{"compound": "Li2MnBr4", "space_group": "Cmmm", "system": "Pt substituting for Li, 1 in 8", "method": "r2SCAN+rVV10", "substitutional energy [eV]": 5.26}